trigonal PdCaSeO6 (space group No. 149), at 600 K
functional: DFT (r2SCAN)
frequency at which the normalised accumulated lattice thermal conductivity reaches 50%: 98 cm^-1
frequency at which the normalised accumulated lattice thermal conductivity reaches 90%: 212 cm^-1

orthorhombic ZnCd2Te2Se (space group No. 36)
functional: DFT (r2SCAN)
powder d_eff: 23.7 pm/V
maximum SHG coefficient d for parallel pump and harmonic polarizations: 47.3 pm/V
Miller δ: 0.102 pm/V

monoclinic Bi2Ba2S5 (space group No. 12), conduction-band electrons
functional: HSE06 + SOC
absolute Seebeck coefficient S(T = 900 K) at doping level N = 1e+18 cm⁻³: -652 uV/K
absolute Seebeck coefficient S(T = 900 K) at doping level N = 1e+19 cm⁻³: -462 uV/K
absolute Seebeck coefficient S(T = 900 K) at doping level N = 1e+20 cm⁻³: -272 uV/K
absolute Seebeck coefficient S(T = 900 K) at doping level N = 1e+21 cm⁻³: -103 uV/K

orthorhombic Bi2O6Se (space group No. 68)
functional: DFT (r2SCAN)
pressure derivative of the highest mode frequency: 4.3 cm-1/GPa
Grüneisen parameter γi of the highest-wavenumber mode: 0.58
minimum mode Grüneisen parameter for frequencies at or above 50 cm-1: 0.16
B: 116 GPa